First-principles data

O/Sc(0001) (ε = -3%)
functional: r2SCAN (VASP, free layers: 2, layers: 4)
O adsorption energy at 1/4 ML coverage: -6.59 eV
change in work function at a coverage of 1/4 monolayer: -0.07 eV
perpendicular stretch frequency ν_⊥ of O adatoms at 1/4 ML: 324 cm⁻¹

O-covered Be(0001)
functional: HSE06 (our DFT code)
O adsorption energy at 1/4 ML coverage: -3.90 eV
energy of adsorption of additional oxygen from 1/4 up to 1/2 monolayer coverage: -3.69 eV
O adsorption energy (θ = 1/2 → 1 ML): -1.67 eV
change in work function at a coverage of 1/4 monolayer: 0.46 eV

O-covered Cu(111)
functional: BEEF-vdW (VASP)
O adsorption energy at 1/4 ML coverage: -1.40 eV
energy of adsorption of additional oxygen from 1/4 up to 1/2 monolayer coverage: -0.0686 eV
O adsorption energy (θ = 1/2 → 1 ML): 1.26 eV
change in work function at a coverage of 1/4 monolayer: 1.1 eV
perpendicular stretch frequency ν_⊥ of O adatoms at 1/4 ML: 443 cm⁻¹

O on Al–Pt–Al(111) under +7% strain
functional: PET-MAD (a learned potential)
O adsorption energy at 1/4 ML coverage: -5.52 eV
energy of adsorption of additional oxygen from 1/4 up to 1/2 monolayer coverage: -5.89 eV
O adsorption energy (θ = 1/2 → 1 ML): -6.92 eV
perpendicular stretch frequency ν_⊥ of O adatoms at 1/4 ML: 341 cm⁻¹

O/Pd(111) (ε = -3%)
functional: r2SCAN (VASP, free layers: 2, k points: 12, layers: 4)
O adsorption energy at 1/4 ML coverage: -1.33 eV
change in work function at a coverage of 1/4 monolayer: 0.50 eV

O/Ir(111) (ε = +2%)
functional: HSE06 (our DFT code, free layers: 2, k points: 12, layers: 4)
O adsorption energy at 1/4 ML coverage: -1.88 eV
change in work function at a coverage of 1/4 monolayer: 0.15 eV

oxygen on a monolayer of Ni on Ru(0001)
functional: r2SCAN (VASP)
O adsorption energy at 1/4 ML coverage: -2.95 eV
energy of adsorption of additional oxygen from 1/4 up to 1/2 monolayer coverage: -2.02 eV
O adsorption energy (θ = 1/2 → 1 ML): -0.993 eV
change in work function at a coverage of 1/4 monolayer: 0.41 eV
perpendicular stretch frequency ν_⊥ of O adatoms at 1/4 ML: 416 cm⁻¹

oxygen on a monolayer of Be on Co(0001) at -4.9% strain
functional: r2SCAN (VASP)
O adsorption energy at 1/4 ML coverage: -4.22 eV
energy of adsorption of additional oxygen from 1/4 up to 1/2 monolayer coverage: -4.56 eV
O adsorption energy (θ = 1/2 → 1 ML): -3.63 eV

oxygen on a monolayer of Mg on Au(111) at +10% strain
functional: PET-MAD (a learned potential)
O adsorption energy at 1/4 ML coverage: -5.36 eV
energy of adsorption of additional oxygen from 1/4 up to 1/2 monolayer coverage: -5.47 eV
O adsorption energy (θ = 1/2 → 1 ML): -5.12 eV
perpendicular stretch frequency ν_⊥ of O adatoms at 1/4 ML: 310 cm⁻¹

O/Ag(111) (ε = +1%)
functional: the mean of r2SCAN and BEEF-vdW
O adsorption energy at 1/4 ML coverage: -0.398 eV
energy of adsorption of additional oxygen from 1/4 up to 1/2 monolayer coverage: 0.54 eV
O adsorption energy (θ = 1/2 → 1 ML): 1.56 eV
change in work function at a coverage of 1/4 monolayer: 1.17 eV
perpendicular stretch frequency ν_⊥ of O adatoms at 1/4 ML: 355 cm⁻¹
swap energy of the two topmost layers of the oxygen-covered surface: 0.00 eV/atom

O/Pt(111) (ε = -2.5%)
functional: r2SCAN (our DFT code, four layers)
O adsorption energy at 1/4 ML coverage: -0.955 eV
energy of adsorption of additional oxygen from 1/4 up to 1/2 monolayer coverage: -0.584 eV
change in work function at a coverage of 1/4 monolayer: 0.06 eV
perpendicular stretch frequency ν_⊥ of O adatoms at 1/4 ML: 494 cm⁻¹

O-covered Au(111)
functional: r2SCAN (VASP, four layers)
O adsorption energy at 1/4 ML coverage: -0.145 eV
change in work function at a coverage of 1/4 monolayer: 0.60 eV
perpendicular stretch frequency ν_⊥ of O adatoms at 1/4 ML: 386 cm⁻¹

O_ads on Ni(111) covered with one monolayer of Fe (strain = +2%)
functional: r2SCAN (our DFT code)
O adsorption energy at 1/4 ML coverage: -3.48 eV
energy of adsorption of additional oxygen from 1/4 up to 1/2 monolayer coverage: -2.47 eV
O adsorption energy (θ = 1/2 → 1 ML): -1.44 eV
perpendicular stretch frequency ν_⊥ of O adatoms at 1/4 ML: 507 cm⁻¹

oxygen on a monolayer of Ti on Au(111)
functional: PET-MAD (a learned potential)
O adsorption energy at 1/4 ML coverage: -6.93 eV
energy of adsorption of additional oxygen from 1/4 up to 1/2 monolayer coverage: -6.90 eV
O adsorption energy (θ = 1/2 → 1 ML): -6.13 eV
perpendicular stretch frequency ν_⊥ of O adatoms at 1/4 ML: 446 cm⁻¹

O/Ru(0001) (ε = +2%)
functional: RPA (VASP)
O adsorption energy at 1/4 ML coverage: -2.82 eV

O/Mo(110) (ε = -3%)
functional: r2SCAN (VASP)
O adsorption energy at 1/4 ML coverage: -4.29 eV
energy of adsorption of additional oxygen from 1/4 up to 1/2 monolayer coverage: -3.98 eV
change in work function at a coverage of 1/4 monolayer: 0.17 eV
perpendicular stretch frequency ν_⊥ of O adatoms at 1/4 ML: 527 cm⁻¹

oxygen on Re(0001)
functional: PET-MAD (a learned potential)
O adsorption energy at 1/4 ML coverage: -4.89 eV
energy of adsorption of additional oxygen from 1/4 up to 1/2 monolayer coverage: -4.75 eV
O adsorption energy (θ = 1/2 → 1 ML): -3.85 eV
perpendicular stretch frequency ν_⊥ of O adatoms at 1/4 ML: 535 cm⁻¹

O/V(110) (ε = -4.8%)
functional: r2SCAN (VASP)
O adsorption energy at 1/4 ML coverage: -5.25 eV
energy of adsorption of additional oxygen from 1/4 up to 1/2 monolayer coverage: -4.23 eV
O adsorption energy (θ = 1/2 → 1 ML): -3.08 eV

O_ads on Cu(111) covered with one monolayer of Ni (strain = -4.9%)
functional: PET-MAD (a learned potential)
O adsorption energy at 1/4 ML coverage: -3.57 eV
energy of adsorption of additional oxygen from 1/4 up to 1/2 monolayer coverage: -2.35 eV
O adsorption energy (θ = 1/2 → 1 ML): -0.509 eV
perpendicular stretch frequency ν_⊥ of O adatoms at 1/4 ML: 568 cm⁻¹

O on Ni–Co–Ni(111)
functional: BEEF-vdW (Quantum ESPRESSO)
O adsorption energy at 1/4 ML coverage: -2.02 eV
energy of adsorption of additional oxygen from 1/4 up to 1/2 monolayer coverage: -1.04 eV
O adsorption energy (θ = 1/2 → 1 ML): 0.529 eV
change in work function at a coverage of 1/4 monolayer: 0.97 eV
perpendicular stretch frequency ν_⊥ of O adatoms at 1/4 ML: 482 cm⁻¹

oxygen on Al(111) at +5% strain
functional: the mean of r2SCAN and BEEF-vdW
O adsorption energy at 1/4 ML coverage: -4.52 eV
energy of adsorption of additional oxygen from 1/4 up to 1/2 monolayer coverage: -5.02 eV
O adsorption energy (θ = 1/2 → 1 ML): -5.35 eV
change in work function at a coverage of 1/4 monolayer: -0.01 eV
perpendicular stretch frequency ν_⊥ of O adatoms at 1/4 ML: 366 cm⁻¹
swap energy of the two topmost layers of the oxygen-covered surface: 0.00 eV/atom

O/Zr(0001) (ε = +4%)
functional: the mean of r2SCAN and BEEF-vdW
O adsorption energy at 1/4 ML coverage: -6.17 eV
change in work function at a coverage of 1/4 monolayer: -0.16 eV
swap energy of the two topmost layers of the oxygen-covered surface: 0.00 eV/atom

O/Fe(110) (ε = -3.5%)
functional: the mean of r2SCAN and BEEF-vdW
O adsorption energy at 1/4 ML coverage: -3.32 eV
energy of adsorption of additional oxygen from 1/4 up to 1/2 monolayer coverage: -1.91 eV
O adsorption energy (θ = 1/2 → 1 ML): -1.07 eV
perpendicular stretch frequency ν_⊥ of O adatoms at 1/4 ML: 477 cm⁻¹
swap energy of the two topmost layers of the oxygen-covered surface: 0.00 eV/atom

O/Os(0001) (ε = -1%)
functional: HSE06 (VASP)
O adsorption energy at 1/4 ML coverage: -2.27 eV
change in work function at a coverage of 1/4 monolayer: 0.04 eV